Calculated properties

zinc sulfide [#156], -3.6% uniaxial strain along [0001] by revTPSS => hole mass (harmonic mean over directions) 0.400 m_e; vs lab value: unstrained ZnS (phase not stated): hole mass 0.58 m_e
SbNbTe4 [P-6m2], +2.4% uniaxial strain along [1-100] by PBE+D3(BJ) => mean transverse strain -0.835 %
Ba2ZrPbO6 [P4/mmm], -1.5% uniaxial strain along [001] by PBE0@PBE => computed smallest direct gap 3.189 eV
InGaO3 [#8] by LDA => hole mass (harmonic mean over directions) 1.820 m_e